Calculated properties

[r²SCAN+U] Lu₆CoV₅O₂₄ [I4̄]: bulk modulus = 164 GPa
[PBE0] Ca₂₄Mg₇PtO₃₂ [C2/m]: formation energy = -2.80 eV/atom